Task: estimate the r²SCAN result for orthorhombic Cu4SnS4 (No. 62).
Answer: density 5.06 g/cm³, energy above competing phases 55 meV/atom and cohesive energy 3.74 eV/atom
In the lab, it shows a density of 4.86 g/cm³.

Task: estimate the r²SCAN result for rhombohedral La3ScO6 (No. 148).
Answer: density 5.62 g/cm³, energy above competing phases 43 meV/atom and cohesive energy 6.99 eV/atom